Computed values

1T-SnSe2 (space group P-3m1), -2% biaxial strain in the (0001) plane / vdW-DF / theoretical lowest direct band-gap energy E_dir: 0.891 eV [expt.: unstrained SnSe2 (CdI2 type, P-3m1): smallest direct gap = 1.62 eV (single crystal, 300 K, forbidden direct transitions, optical absorption edge)]
ZrS2 (space group P21/c), +2.4% biaxial strain in the (001) plane / PBEsol / direction-averaged hole mass m_h (harmonic mean): 0.445 m₀ / energy relative to the unstrained structure: 9.768 meV atom⁻¹ / half-trace of the in-plane stress tensor (compression negative): 3.358 GPa
lithium tellurite (space group Cc), -0.5% (100) biaxial strain / mBJ (remark: doubtful) / direction-averaged hole mass m_h (harmonic mean): 2.295 m₀
Nb3Si (space group Pm-3n), on the lattice of Mo3Si / PBE / N(E_F): 1.121 states/eV per atom / isotropic shear modulus μ (Hill approximation): 129.3 GPa / Young's modulus (Voigt–Reuss–Hill average): 338.2 GPa / C11: 528.5 GPa / C12: 175.8 GPa / C44: 104.8 GPa